formula; space group; method; normalized volume derivative of the magnetic moment, (V/M)(dM/dV); bulk modulus B [GPa]
orthorhombic NiCoHf2; Amm2, No. 38; DFT (r2SCAN); 4.06; 155
orthorhombic Al5Fe6Cr; Cmmm, No. 65; DFT (r2SCAN); 1.80; 108
tetragonal CaSrBa14; P4/mmm, No. 123; DFT (r2SCAN); 0.28; 9.1
triclinic Co2Ba2Ge2N; P-1, No. 2; DFT (r2SCAN); 2.47; 50.4
cubic Co2W4C; Fd-3m, No. 227; DFT (r2SCAN); 1.86; 325
Ti3NbMn2; P4/mmm; DFT (r2SCAN); 7.64; 124
hexagonal In3Cu2Ti3; P-62m, No. 189; DFT (r2SCAN); 6.87; 108
orthorhombic PtPd4Cr; Pmmm, No. 47; DFT (r2SCAN); 0.80; 186
cubic Tl4Cs9O3; I23, No. 197; DFT (r2SCAN); -0.03; 11.3
tetragonal Pd7MnCa2P3; I-4m2, No. 119; DFT (r2SCAN); 0.09; 128
tetragonal ZnRh8; I4/mmm, No. 139; DFT (r2SCAN); 4.16; 245
Ti5TaSn2; P-4m2; DFT (r2SCAN); 2.27; 123